DFT results

1. HfSSe/MoSeTe bilayer: r²SCAN+rVV10 with HSE06 band edges (remark: unreliable, as it has next to no gap; this method failed a lab check: barrier for holes) VBO (MoSeTe − HfSSe) 1.103 eV